Computed values

Sn2Sb (P-3m1), (01-11) surface; r2SCAN+rVV10; E_surf: 0.48 J/m2
Cr2AlGa2La3O12 (I41/acd); r2SCAN; elastic shear modulus: 80 GPa; elastic modulus: 207 GPa
C14H3F4 (P-6); r2SCAN; minimum plasma energy over polarizations: 0.13 eV; median-to-maximum ratio of the plasma frequencies along the three principal axes: 1; planar-surface αs: 66 %; visible light transmittance of a film 10 nm thick: 95 %; plasmonic quality factor −ε1/ε2 at 633 nm: 0.00; reflectance at 633 nm: 3 %
Rh2Ba3F12 (Pn-3m); r2SCAN+rVV10; net spin moment: 0.00 Bohr magnetons per atom
CsGa2SbTe2 (P-4m2); r2SCAN+rVV10; E_form: -0.61 eV per atom
NiSc (Pm-3m); r2SCAN, Reuss's bound at 300 K; BR (300 K, r2SCAN): 111.6 GPa
GaBe2LiTe4 (I-42m); HSEsol; net spin moment: 0.00 Bohr magnetons per atom
behierite (TaBO4); HSE06; calculated min. direct gap: 5.30 eV; D_calc: 8.04 g/cm^3; formation energy with respect to competing phases: -56 meV/atom [lab value: density 7.86 g/cm³ (behierite)]
Hf3NH2 (R-3m); PBEsol; E_form: -0.99 eV per atom
GaInCaO4 (Pnma); HSE06; calculated energy gap: 4.08 eV
Ni3CoFeCe (P-6m2); r2SCAN; D_calc: 8.63 g/cm^3; formation energy with respect to competing phases: 154 meV/atom; energy of cohesion: 4.69 eV per atom; D(EF): 1.20 per eV per atom
CaNpO4 (Cmmm); r2SCAN+U; calculated energy gap: 2.03 eV